Ca3Al2O6 (I4/mmm) | hybrid DFT (HSE06) | mean electron effective mass: 0.56 m_e
Ca1 Mg1 O6 Sn2 (R3, rhombohedral) | LDA (VWN) | mean electron effective mass: 0.31 m_e
Ba1 Ca2 S3 (Immm, orthorhombic) | DFT-PBEsol | mean electron effective mass: 0.47 m_e
YHfNbO6 (P-31c) | vdW-DF3-opt1 | mean electron effective mass: 1.47 m_e
Al3 In1 N6 Sc2 (P$\bar{3}$m1, trigonal) | DFT (r2SCAN) | mean electron effective mass: 0.51 m_e
O5 V1 W1 (P4/n, tetragonal) | rVV10 | mean electron effective mass: 1.28 m_e
Pb1 Si6 Sn1 (P$\bar{4}$2m, tetragonal) | hybrid DFT (HSE06) | mean electron effective mass: 0.19 m_e
La2 O6 Sr1 Zr1 (R3, rhombohedral) | mBEEF (remark: doubtful) | mean electron effective mass: 4.75 m_e